Q: What does DFT-PBE give for Ni3Cu3Sn2 [Pmm2] (at 4 GPa)?
A: The longest distance from Sn to its first shell of neighbours is 2.727 Å and the change in volume is -2.696 %.

Task: estimate the PBE+D3(BJ) result for GaAl4As5 [Imm2] (+1% uniaxial strain along [001]).
Answer: theoretical smallest direct gap 1.505 eV